[HSE06 with spin–orbit coupling] orthorhombic Ca3Te2Se (space group Immm), p-type transport: Seebeck coefficient at 600 K (doping 1e+18 per cm³) = 498 μV/K, Seebeck coefficient at 600 K (doping 1e+19 per cm³) = 306 μV/K, Seebeck coefficient at 600 K (doping 1e+20 per cm³) = 150 μV/K, Seebeck coefficient at 600 K (doping 1e+21 per cm³) = 51 μV/K
[HSE06 with spin–orbit coupling] Tl2TeBr6 (space group P4/mnc), electrons: Seebeck coefficient at 600 K (doping 1e+18 per cm³) = -600 μV/K, Seebeck coefficient at 600 K (doping 1e+19 per cm³) = -404 μV/K, Seebeck coefficient at 600 K (doping 1e+20 per cm³) = -219 μV/K, Seebeck coefficient at 600 K (doping 1e+21 per cm³) = -78 μV/K